PET-OMat-S (machine-learned potential) predicts that the neutral selenium vacancy (V$_{Se}$) (next to 3 Pb and 3 Sn) in Sn$_3$Pb$_3$S$_4$Se$_2$ [P3m1, No. 156] (36-atom cell, μ$_i$ = μ$_i$(pure element)) has a formation energy of 1.97 eV.
MS-B86bl gives the neutral tin vacancy (V$_{Sn}$) in Zr-In-Sn compound Zr$_2$InSn [P4/mmm, No. 123] (32-atom cell, μ$_i$ = μ$_i$(pure element)) (remark: doubtful: it includes the strain energy of another functional's geometry) a formation energy of 2.61 eV.